Computed values

Within r2SCAN, Ba3Cu4As4 in C2/m is found to have a bare Drude plasma energy of 1.87 eV, a minimum principal-axis bare plasma energy ħω_p,min of 0.66 eV, a ħω of the lowest plasmon of 11.99 eV, an absorptance averaged over the solar spectrum in the opaque limit of 61 %, a fraction of daylight transmitted by a 10-nm-thick film of 36 % and a bandwidth of hyperbolic dispersion of 0.35 eV.

Within r2SCAN, WPd4 in R-3m is found to have a reflectivity for light of wavelength 450 nm of 66 %, a reflectivity for light of wavelength 550 nm of 69 %, a reflectivity for light of wavelength 633 nm of 71 % and a reflectivity for light of wavelength 650 nm of 71 %.

NiPd2Al3 in P4/mmm, No. 123 was studied in r2SCAN, where its L* (CIELAB colour) equals 65, its color coordinate a* equals 25, its yellowness (b*) equals -2 and its chroma (C*ab) equals 25.

Within r2SCAN, ZrZn5 in Cmmm, No. 65 is found to have an atomic volume of 16 Å3/atom.